Computed values

GaAlO₃ (R-3, no. 148), +2.4% biaxial strain in the (10-10) plane, other dimensions held by PBE -> average nearest-neighbor distance ⟨dNN⟩ 1.925 Å, distance from aluminum to the closest atom in its first coordination shell 1.907 Å, maximum distance from Al to its first-shell neighbors 2.017 Å
MnVP₂ (P-3m1, no. 164), on the lattice of MnVAs2 by PBEsol -> average nearest-neighbor distance ⟨dNN⟩ 2.451 Å, average nearest-neighbor distance at the 6-coordinate P site 2.463 Å
Nb₂Ru₃ (R-3m, no. 166), on the lattice of Mo2Ru3 by PBE -> average nearest-neighbor distance ⟨dNN⟩ 2.706 Å, average nearest-neighbor distance at the 12-coordinate Nb site 2.759 Å
zinc blende cadmium telluride, on the lattice of HgTe by PBEsol -> average nearest-neighbor distance ⟨dNN⟩ 2.827 Å, average nearest-neighbor distance at the 4-coordinate Cd site 2.827 Å
YRe₂SiC (Cmcm, no. 63), +3.6% shear strain between [010] and [001] by PBEsol -> average nearest-neighbor distance ⟨dNN⟩ 2.190 Å, distance from yttrium to the closest atom in its first coordination shell 2.691 Å, maximum distance from Y to its first-shell neighbors 2.714 Å
ordered Hf₁.₅Zr₀.₅N (Amm2, no. 38), +1.5% biaxial strain in the (100) plane, other dimensions held by PBE -> average nearest-neighbor distance ⟨dNN⟩ 2.259 Å, distance from nitrogen to the closest atom in its first coordination shell 2.241 Å, maximum distance from N to its first-shell neighbors 2.312 Å
Pb2ZrTiO6 (Pmm2), +2.25% biaxial strain in the (010) plane, other dimensions held by PBEsol -> average nearest-neighbor distance ⟨dNN⟩ 2.035 Å, distance from lead to the closest atom in its first coordination shell 2.452 Å, maximum distance from Pb to its first-shell neighbors 2.949 Å
Cu₂TlSe₂ (I4/mmm, no. 139), +2.4% biaxial strain in the (100) plane, other dimensions held by PBEsol -> average nearest-neighbor distance ⟨dNN⟩ 2.639 Å, distance from thallium to the closest atom in its first coordination shell 3.417 Å, maximum distance from Tl to its first-shell neighbors 3.417 Å
Zn₂HfSnO₆ (R3, no. 146), +1% uniaxial strain along [11-20], other dimensions held by PBEsol -> average nearest-neighbor distance ⟨dNN⟩ 2.004 Å, distance from zinc to the closest atom in its first coordination shell 1.981 Å, maximum distance from Zn to its first-shell neighbors 2.006 Å
berlinite (aluminum phosphate), -2.4% biaxial strain in the (11-20) plane, other dimensions held by r2SCAN (remark: doubtful) -> average nearest-neighbor distance ⟨dNN⟩ 1.558 Å
Y3AlO6 (Cm), +2.4% biaxial strain in the (001) plane, other dimensions held by PBEsol -> average nearest-neighbor distance ⟨dNN⟩ 2.031 Å, distance from yttrium to the closest atom in its first coordination shell 2.112 Å, maximum distance from Y to its first-shell neighbors 2.785 Å
Hf₂Ni₃Si₄ (Cmce, no. 64), +3% biaxial strain in the (001) plane, other dimensions held by r2SCAN -> average nearest-neighbor distance ⟨dNN⟩ 2.441 Å, distance from nickel to the closest atom in its first coordination shell 2.326 Å, maximum distance from Ni to its first-shell neighbors 2.882 Å
SnTe (R-3m), on the lattice of GeTe by PBEsol -> average nearest-neighbor distance ⟨dNN⟩ 2.971 Å, average nearest-neighbor distance at the 6-coordinate Sn site 2.971 Å
CoNi3Si8 (C2/m), +2.4% shear strain between [010] and [100] by PBE -> average nearest-neighbor distance ⟨dNN⟩ 2.322 Å, distance from nickel to the closest atom in its first coordination shell 2.327 Å, maximum distance from Ni to its first-shell neighbors 2.367 Å
ordered Sn₀.₄Ge₀.₆S₀.₂Se₀.₈ (Cm, no. 8), +1% biaxial strain in the (001) plane, other dimensions held by r2SCAN -> average nearest-neighbor distance ⟨dNN⟩ 2.589 Å, distance from germanium to the closest atom in its first coordination shell 2.427 Å, maximum distance from Ge to its first-shell neighbors 3.473 Å
HfGeZr2O8 (P1), +1.5% uniaxial strain along [100], other dimensions held by PBE -> average nearest-neighbor distance ⟨dNN⟩ 1.969 Å, distance from germanium to the closest atom in its first coordination shell 1.835 Å, maximum distance from Ge to its first-shell neighbors 1.939 Å